DFT results

formula, system, functional, remark, result
a-Al₂O₃/a-SiO₂ interface with a nearby oxygen vacancy, "5.4 Å into the amorphous Al2O3 from interface 2, at a site bonded to 2 Al", DFT-HSE06, one site in one model, net spin polarization N↑ − N↓ in charge state +2 0.00 μ_B; R_min(Al-Al) across the vacancy (charge +2) 4.60 angstrom
Si2N• center near the Si₂N₂O/Si(001) interface, 4.6 Å into the amorphous Si2N2O from interface 1, DFT-HSE06, one site in one model, "net spin polarization N↑ − N↓ in charge state 0 1 μ_B; closest-neighbor bond length of the N atom, to Si, charge state 0 1.74 angstrom; net atomic charge on the N atom from IAO population analysis, charge state 0 -0.78 e; maximum Hirshfeld spin moment on a single atom (N), charge state 0 0.73 μ_B"
an O vacancy with added S near the interface of amorphous Al2O3 on bixbyite In2O3(001), 0.0 Å into the bixbyite In2O3 from interface 1, DFT-HSE06, one site in one model, "net spin polarization N↑ − N↓ in charge state 0 0.00 μ_B; closest-neighbor bond length of the S atom, to Al, charge state 0 2.237 angstrom; net atomic charge on the S atom from IAO population analysis, charge state 0 -0.34 e"
V_O with added N near the a-Al₂O₃/a-InGaZnO₄ interface, 1.5 Å into the amorphous InGaZnO4 from interface 1, DFT-HSE06, one site in one model, "net spin polarization N↑ − N↓ in charge state 0 1 μ_B; closest-neighbor bond length of the N atom, to Ga, charge state 0 1.926 angstrom; net atomic charge on the N atom from IAO population analysis, charge state 0 -0.66 e; maximum Hirshfeld spin moment on a single atom (N), charge state 0 0.78 μ_B"
substitutional tin (Sn_Ga) with additional hydrogen near the a-Al₂O₃/a-InGa₃Zn₂O₈ heterointerface, 6.3 Å into the amorphous InGa3Zn2O8 from interface 1, DFT-HSE06, one site in one model; its depth differs with its charge, net spin polarization N↑ − N↓ in charge state +2 0.00 μ_B
O-adatom defect on free-standing monolayer SnS in the puckered phase, -, DFT-HSE06, "such sites, shapes and spins missed their lab check", "total magnetic moment (spin only) in charge state +2 0.0 μ_B; dNN(O–Sn), q = +2 1.92 angstrom; z(O) − z(outer atomic plane), charge state q = +2 1.23 angstrom; QB(O) at q = +2 -1.25 e; total magnetic moment (spin only) in charge state +1 1 μ_B; dNN(O–Sn), q = +1 1.92 angstrom"
C vacancy near the interface of SiO2 on 4H-SiC(1-100), "5.6 Å into the 4H-SiC from interface 1, at a site bonded to 4 Si", DFT-HSE06, one site in one model, "net spin polarization N↑ − N↓ in charge state +1 1 μ_B; R_min(Si-Si) across the vacancy (charge +1) 2.90 angstrom; maximum Hirshfeld spin moment on a single atom (Si), charge state +1 0.28 μ_B"
V_O with added S near the a-Al₂O₃/a-InGaZn₄O₇ interface, 0.2 Å into the amorphous Al2O3 from interface 1, DFT-HSE06, one site in one model, "net spin polarization N↑ − N↓ in charge state +1 1 μ_B; closest-neighbor bond length of the S atom, to Zn, charge state +1 2.268 angstrom; net atomic charge on the S atom from IAO population analysis, charge state +1 -0.40 e; maximum Hirshfeld spin moment on a single atom (S), charge state +1 0.38 μ_B"
Nb_W in free-standing monolayer 2H-WTe₂, -, DFT-HSE06, "such sites, shapes and spins missed their lab check", "total magnetic moment (spin only) in charge state +1 0.0 μ_B; dNN(Nb–Te), q = +1 2.74 angstrom; QB(Nb) at q = +1 1.19 e; total magnetic moment (spin only) in charge state 0 1 μ_B; dNN(Nb–Te), q = 0 2.74 angstrom; QB(Nb) at q = 0 1.19 e"
a Ge dangling bond (backed by three O) with added F near the interface of nitrided GeO2 on Ge(001), 5.1 Å into the amorphous GeO2 from interface 1, DFT-HSE06, one site in one model, "net spin polarization N↑ − N↓ in charge state 0 0.00 μ_B; closest-neighbor bond length of the F atom, to Ge, charge state 0 1.713 angstrom; net atomic charge on the F atom from IAO population analysis, charge state 0 -0.52 e"
freestanding 1T-SnS₂ monolayer with one Ni adatom, -, DFT-HSE06, "such sites, shapes and spins missed their lab check", "total magnetic moment (spin only) in charge state -1 1 μ_B; dNN(Ni–S), q = -1 2.23 angstrom; z(Ni) − z(outer atomic plane), charge state q = -1 0.19 angstrom; QB(Ni) at q = -1 0.36 e"
Pd_W in free-standing monolayer 2H-WS₂, -, DFT-HSE06, "such sites, shapes and spins missed their lab check", "total magnetic moment (spin only) in charge state +1 1 μ_B; dNN(Pd–S), q = +1 2.32 angstrom; QB(Pd) at q = +1 0.29 e; dNN(Pd–S), q = 0 2.33 angstrom; QB(Pd) at q = 0 0.32 e; total magnetic moment (spin only) in charge state -1 1 μ_B"
an N vacancy near the interface of SiO2 on Si3N4, "5.0 Å into the amorphous Si3N4 from interface 2, at a site bonded to 3 Si", DFT-HSE06, one site in one model, net spin polarization N↑ − N↓ in charge state -1 0.00 μ_B; R_min(Si-Si) across the vacancy (charge -1) 2.40 angstrom
Ti_S in free-standing monolayer 2H-MoS₂, -, DFT-HSE06, "such sites, shapes and spins missed their lab check", "total magnetic moment (spin only) in charge state -1 1 μ_B; dNN(Ti–Mo), q = -1 2.64 angstrom; QB(Ti) at q = -1 1.17 e"
a Si dangling bond (backed by two Ge and one Si) with added SH near the interface of HfO2/SiO2 on Si0.75Ge0.25(001) strained to Si, "0.6 Å into the Si0.75Ge0.25 from interface 4, the lower (001) face of Si0.75Ge0.25 against SiO2", DFT-HSE06, one site in one model, net spin polarization N↑ − N↓ in charge state 0 0.00 μ_B
single oxygen vacancy co-decorated with H and F near the amorphous SiO₂/amorphous InGaZnO₄ heterointerface, 0.8 Å into the amorphous InGaZnO4 from interface 1, DFT-HSE06, one site in one model, net spin polarization N↑ − N↓ in charge state +2 0.00 μ_B